magnesium metasilicate post-perovskite (Cmcm, no. 63) by DFT (PBEsol) => median ħω of optical transitions 12.87 eV
silver aluminum disulfide (Amm2, no. 38) by r2SCAN+D4 => median ħω of optical transitions 6.229 eV
4H-tin(IV) sulfide by rev-vdW-DF2 => median ħω of optical transitions 4.830 eV
lutetium(III) oxide (Cmcm, no. 63), (010) biaxial strain, ε = -1% by DFT (r2SCAN) => median ħω of optical transitions 9.539 eV, energy difference ΔE with respect to the unstrained lattice 3.189 meV per atom, average in-plane stress (tensile positive) -3.427 GPa
chalcopyrite magnesium silicon arsenide, applied [100]–[001] shear of +1.5% by TASK => median ħω of optical transitions 5.467 eV
Ag2 Br5 Hf1 I1 (I4mm, no. 107) by r2SCAN+rVV10 => median ħω of optical transitions 6.837 eV
Ca1 F6 Ni1 (R-3, no. 148) by DFT (r2SCAN) => median ħω of optical transitions 5.262 eV
BiF3 (Cmcm) by rev-vdW-DF2 => median ħω of optical transitions 7.738 eV
BaSiO3 (P212121), +2.4% biaxial strain in the (001) plane by rSCAN => median ħω of optical transitions 11.76 eV
SrAg2SnS3Se (P21) by GW (G0W0@r2SCAN) => median ħω of optical transitions 6.047 eV
Pb5CdS3Te3 (P3m1) by DFT (PBEsol) => median ħω of optical transitions 2.182 eV
C4 Hf1 Si2 Zr1 (P3m1, no. 156) by HSE06+BSE => median ħω of optical transitions 4.323 eV